Computed values

Calculations on trigonal Ga$_{4}$P$_{3}$As (#156) with GFN1-xTB (tight binding) yield a softest optical mode frequency at q = 0 (negative if unstable) of 49.94 cm⁻¹.
With r2SCAN, we obtain for K2GaInO4 (P2/m) a softest optical mode frequency at q = 0 (negative if unstable) of 108.8 cm⁻¹.
Calculations on tetragonal RbIn$_{4}$I$_{5}$ (#87) ((001) plane strained biaxially by +2.25%) with PET-OMAD-S (machine-learned potential) yield a softest optical mode frequency at q = 0 (negative if unstable) of 13.68 cm⁻¹.
With PBEsol, we obtain for NaSrP (R-3m) a softest optical mode frequency at q = 0 (negative if unstable) of 79.85 cm⁻¹, an average κ$_{L}$ at 300 K of 2.522 W m⁻¹ K⁻¹, a κ$_{lat}$ ⊥ c at 300 K of 2.768 W m⁻¹ K⁻¹, a c-axis lattice thermal conductivity at 300 K of 2.031 W m⁻¹ K⁻¹ and a directionally averaged lattice thermal conductivity at 300 K without isotope scattering of 2.525 W m⁻¹ K⁻¹.
With r2SCAN, we obtain for YNi2GeSb (I4mm) a softest optical mode frequency at q = 0 (negative if unstable) of 34.78 cm⁻¹.
With PBEsol, we obtain for rhombohedral CdHg$_{4}$S$_{4}$Se (#160) a softest optical mode frequency at q = 0 (negative if unstable) of 19.11 cm⁻¹.
Calculations on α-tungstic oxide (#130) (uniaxially strained by -3% along [110]) with PBEsol yield a softest optical mode frequency at q = 0 (negative if unstable) of -112.3 cm⁻¹.
Calculations on orthorhombic W$_{2}$Nb (#65) with r2SCAN yield a softest optical mode frequency at q = 0 (negative if unstable) of 120.5 cm⁻¹.
Calculations on monoclinic InGa$_{2}$AlP$_{4}$ (#12) (at the lattice parameters of InGa$_{2}$AlAs$_{4}$) with MACE-MPA-0 (machine-learned potential) yield a softest optical mode frequency at q = 0 (negative if unstable) of -109.7 cm⁻¹.
Calculations on rhombohedral RbTlSe (#160) with r²SCAN+D3(BJ)-ATM yield a softest optical mode frequency at q = 0 (negative if unstable) of 66.05 cm⁻¹, an ε$_{∞}$ (isotropic average) of 5.415 and an orientationally averaged refractive index in the long-wavelength limit of 2.327.
With HSE06, we obtain for cubic LiScNiSi (#216) ((001) in-plane biaxial strain of +2.4%, no out-of-plane cell relaxation) a softest optical mode frequency at q = 0 (negative if unstable) of 188.6 cm⁻¹.
With MACE-MPA-0 (machine-learned potential), we obtain for orthorhombic AgBiOTe (#67) (at p = 1.5 GPa) a softest optical mode frequency at q = 0 (negative if unstable) of -40.27 cm⁻¹.
Calculations on rhombohedral Au$_{2}$SnSb (#166) ((11$\bar{2}$0) plane strained biaxially by -0.75%) with PET-OMat-S (machine-learned potential) yield a softest optical mode frequency at q = 0 (negative if unstable) of 69.51 cm⁻¹.
With PET-OMat-S (machine-learned potential), we obtain for tetragonal BeCN$_{2}$ (#119) a softest optical mode frequency at q = 0 (negative if unstable) of 356.9 cm⁻¹, an average κ$_{L}$ at 300 K of 50.82 W m⁻¹ K⁻¹, a κ$_{lat}$ ⊥ c at 300 K of 56.20 W m⁻¹ K⁻¹, a c-axis lattice thermal conductivity at 300 K of 40.07 W m⁻¹ K⁻¹ and a directionally averaged lattice thermal conductivity at 300 K without isotope scattering of 50.94 W m⁻¹ K⁻¹.
Calculations on trigonal InGa$_{5}$P$_{3}$Sb$_{3}$ (#156) (at p = 1 GPa) with PET-MAD-S 1.6+D3(BJ) (machine-learned potential) yield a softest optical mode frequency at q = 0 (negative if unstable) of 26.57 cm⁻¹.
With PBEsol, we obtain for orthorhombic Ag$_{2}$S$_{3}$ (#43) a softest optical mode frequency at q = 0 (negative if unstable) of 10.73 cm⁻¹.
With MACE-MPA-0 (machine-learned potential), we obtain for MgHfRh4Zn2 (P4/mmm) a softest optical mode frequency at q = 0 (negative if unstable) of 92.52 cm⁻¹.
Calculations on delta-AuSn (#194) (uniaxially strained by -0.5% along [0001]) with PET-MAD-S 1.6 (machine-learned potential) yield a softest optical mode frequency at q = 0 (negative if unstable) of 46.99 cm⁻¹.
Experimentally, unstrained TiO2 (phase not stated) has a refractive index of 2.71 (average index). Experimentally, unstrained TiO2 (rutile, P42/mnm) has an electronic permittivity of 7.37 (weighted mean over directions). Calculations on TiO2-II (Pbcn) (+2.4% uniaxial strain along [010], other dimensions held) with PBEsol yield a softest optical mode frequency at q = 0 (negative if unstable) of 133.2 cm⁻¹, an ε$_{∞}$ (isotropic average) of 7.375 and an orientationally averaged refractive index in the long-wavelength limit of 2.716.
Calculations on monoclinic TaTiGe$_{2}$Si$_{2}$ (#5) with PBEsol yield a softest optical mode frequency at q = 0 (negative if unstable) of 124.3 cm⁻¹, an e-ph coupling constant of 0.247 and an average distance an electron travels between collisions at 300 K of 15.19 nm.
Calculations on Y2Sc2AlN5 (R3m) (+2% uniaxial strain along [1-100]) with r2SCAN yield a softest optical mode frequency at q = 0 (negative if unstable) of 100.4 cm⁻¹.
Calculations on monoclinic Cs$_{2}$CaCd$_{2}$Se$_{4}$ (#12) ((010) plane strained biaxially by -1%) with r2SCAN yield a softest optical mode frequency at q = 0 (negative if unstable) of 43.38 cm⁻¹, an ε$_{∞}$ (isotropic average) of 4.732 and an orientationally averaged refractive index in the long-wavelength limit of 2.175.
Calculations on PtPd2 (P-3m1) (+1% biaxial strain in the (0001) plane) with HSE12s yield a softest optical mode frequency at q = 0 (negative if unstable) of 75.97 cm⁻¹.
Calculations on monoclinic B$_{2}$BrI$_{5}$ (#6) (at p = 6 GPa) with PET-OMat-S+D3(BJ) (machine-learned potential) yield a softest optical mode frequency at q = 0 (negative if unstable) of 30.09 cm⁻¹.
Calculations on tetragonal HfZrAg$_{2}$ (#99) with PBEsol yield a softest optical mode frequency at q = 0 (negative if unstable) of 118.6 cm⁻¹.
Calculations on cubic AuIn$_{2}$ (#225) (uniaxially strained by -1.6% along [111]) with PET-OMAD-S (machine-learned potential) yield a softest optical mode frequency at q = 0 (negative if unstable) of 116.4 cm⁻¹.
Calculations on monoclinic CoBiS$_{4}$ (#12) with r²SCAN+rVV10 yield a softest optical mode frequency at q = 0 (negative if unstable) of 95.83 cm⁻¹.
With HSE06, we obtain for tetragonal In$_{2}$TeSe (#99) a softest optical mode frequency at q = 0 (negative if unstable) of 40.68 cm⁻¹.
Calculations on In5NP2As2 (R3m) (-1.6% biaxial strain in the (0001) plane) with MACE-MPA-0 (machine-learned potential) yield a softest optical mode frequency at q = 0 (negative if unstable) of 32.91 cm⁻¹.
With r2SCAN, we obtain for β-tin (#141) a softest optical mode frequency at q = 0 (negative if unstable) of 48.67 cm⁻¹.
Calculations on Ga2SSeTe (Cc) with r2SCAN yield a softest optical mode frequency at q = 0 (negative if unstable) of 50.20 cm⁻¹, an ε$_{∞}$ (isotropic average) of 5.913 and an orientationally averaged refractive index in the long-wavelength limit of 2.432.
Calculations on orthorhombic Hf$_{2}$ZrAl$_{3}$ (#65) with HSE06 yield a softest optical mode frequency at q = 0 (negative if unstable) of 127.9 cm⁻¹.